First-principles data

## Y-Co-Rh compound Y₆CoRh₅ (space group Cmmm)
r²SCAN results
elastic tensor component C44: 39.5 GPa
elastic tensor component C55: 39.4 GPa
elastic tensor component C66: 51.6 GPa

## Mo5Mn (space group Cmmm)
r²SCAN results
orbital-resolved DOS at EF for Mo 4d (eV⁻¹ per Mo atom): 0.52
orbital-resolved DOS at EF for Mn 3d (eV⁻¹ per Mn atom): 0.47

## strontium bismuth titanium oxide SrBi₁₅Ti₁₂O₄₈ (space group P1)
HSE06 results
magnitude of the largest O magnetic moment within atomic spheres: 0.21 Bohr magnetons

## neodymium nickel germanide NdNiGe₂ (space group Cmcm)
r²SCAN results
enthalpy of formation: -0.79 eV/atom

## Pd-Pt-In compound PdPt₁₀In₆ (space group C2/m)
r²SCAN results
volume: 17.3 Å^3/atom

## Sc-Co-Zn compound Sc₅CoZn₄ (space group P4/mmm)
r²SCAN results
theoretical energy band gap: 0.00 eV

## Co-Ni compound Co₃Ni₁₃ (space group Amm2)
r²SCAN results
B0: 220 GPa

## potassium nickel plutonium sulfide K₂Ni₂PuS₄ (space group C2/m)
r²SCAN results
plasma frequency ωp: 1.07 eV
√⟨v_F²⟩: 1.47 ×10⁵ m/s
product of electrical resistivity ρ and carrier mean free path λ: 76.3 ×10⁻¹⁶ Ω m²
lowest plasma frequency ωp: 0.04 eV
maximum Drude plasma frequency: 1.38 eV
ρλ along the most favorable axis: 46.1 ×10⁻¹⁶ Ω m²

## zirconium vanadium silicide ZrVSi (space group I4/mmm)
r²SCAN results
V quadrupolar coupling magnitude: 1.09 MHz
max. NQR freq. (V): 0.219 MHz
main component Vzz of the EFG tensor at Si: -0.17 ×10²¹ V/m²
ηQ(Si): 0.00

## neodymium nickel phosphide Nd₂Ni₇P₄ (space group Pmn2₁)
r²SCAN results
average Bader charge of Nd: 1.58 e
average Bader charge of Ni: -0.02 e
average Bader charge of P: -0.76 e

## barium copper magnesium selenide BaCuMg₂Se₄ (space group Cmcm)
r²SCAN results
number of 5p electrons per barium atom in filled states: 6.0
mean energy of the filled barium 5p states measured from the Fermi level: -12.57 eV
number of 3d electrons per copper atom in filled states: 9.6
mean energy of the filled copper 3d states measured from the Fermi level: -2.29 eV
number of 4p electrons per selenium atom in filled states: 5.2
mean energy of the filled selenium 4p states measured from the Fermi level: -2.16 eV

## La-Ir-In-Sn compound La₂Ir₄InSn₃ (space group P4̄m2)
r²SCAN results
unscreened Drude plasma energy: 3.67 eV
lowest principal unscreened plasma frequency: 2.83 eV
lowest plasmon frequency: 13.78 eV
percentage of solar radiation absorbed by an opaque slab: 45 %
visible transmittance T_vis at a film thickness of 10 nm: 27 %
bandwidth of hyperbolic dispersion: 0.00 eV

## Sr2AgZn4In3 (space group P-4m2)
r²SCAN results
color coordinate L*: 84
a* value: -1
CIELAB b*: 9
C* value in CIELAB color space: 9

## barium strontium arsenide Ba₂SrAs₄ (space group Fdd2)
r2SCAN+rVV10 results
average electron effective mass: 0.52 m₀

## Ti-Ta-W compound Ti₂Ta₄W₃ (space group P3̄m1)
r²SCAN results
average Bader charge of Ti: 1.08 e
average Bader charge of Ta: 0.25 e
average Bader charge of W: -1.06 e

## TaRu6Ga5 (space group Cmmm)
r²SCAN results
orbital-resolved DOS at EF for Ta 5d (eV⁻¹ per Ta atom): 0.20
orbital-resolved DOS at EF for Ru 4d (eV⁻¹ per Ru atom): 1.11
orbital-resolved DOS at EF for Ga 4s (eV⁻¹ per Ga atom): 0.015
orbital-resolved DOS at EF for Ga 4p (eV⁻¹ per Ga atom): 0.12

## Ni-Pd-Zn compound Ni₅PdZn₆ (space group Cmmm)
r²SCAN results
number of 3d electrons per nickel atom in filled states: 9.1
mean energy of the filled nickel 3d states measured from the Fermi level: -1.72 eV
number of 4d electrons per palladium atom in filled states: 9.6
mean energy of the filled palladium 4d states measured from the Fermi level: -3.62 eV
number of 3d electrons per zinc atom in filled states: 10
mean energy of the filled zinc 3d states measured from the Fermi level: -7.44 eV

## strontium neodymium copper selenide SrNdCuSe₃ (space group Cmcm)
r2SCAN+rVV10 shifted to the HSE06 gap results
remark: 4f levels left out
theoretical absorption onset relative to the band gap: 0.61 eV
lowest photon energy with direct absorption coefficient α_dir ≥ 10 μm⁻¹: 3.34 eV
coefficient of direct absorption for 589 nm light: 0.13 per μm
ideal solar cell efficiency η (thickness L = 0.5 μm, direct absorption): 11.9 %

## Sc-Pd-Cu-Ga compound Sc₄Pd₂CuGa (space group R3̄m)
r²SCAN results
color coordinate L*: 67
a* value: 5
CIELAB b*: 8
C* value in CIELAB color space: 10

## BaCu2MnCl8 (space group C2/m)
r2SCAN+U+rVV10 results
density of states effective mass for electrons: 1.3 m₀
300 K effective density of conduction-band states NC: 3.6e+19 cm^-3
spacing of the two lowest conduction bands in the spin channel of the CBM: 0.22 eV
energy separation to the opposite-spin conduction band minimum: 3.78 eV
hole mass: 1.5 m₀
density of states effective mass of holes: 2.4 m₀

## Hf₈C₂O (space group C2/m)
r²SCAN results
B0: 154 GPa

## nickel platinum germanide Ni₆Pt₂Ge (space group C2/m)
r²SCAN results
DOS at the Fermi level (SOC included): 0.92 per eV per atom

## Y6C3TeS2 (space group C2/m)
r²SCAN results
spectral reflectance R(λ) at 450 nm: 30 %
spectral reflectance R(λ) at 550 nm: 33 %
spectral reflectance R(λ) at 633 nm: 33 %
spectral reflectance R(λ) at 650 nm: 34 %

## sodium silver yttrium chloride Na₂AgYCl₆ (space group R3)
r2SCAN+rVV10 shifted to the HSE06 gap results
lowest photon energy with direct absorption coefficient α_dir ≥ 1 μm⁻¹: 5.47 eV
theoretical absorption onset relative to the band gap: 0.18 eV
lowest photon energy with direct absorption coefficient α_dir ≥ 10 μm⁻¹: 5.73 eV
coefficient of direct absorption for 589 nm light: 0.00 per μm
ideal solar cell efficiency η (thickness L = 0.5 μm, direct absorption): 0.0 %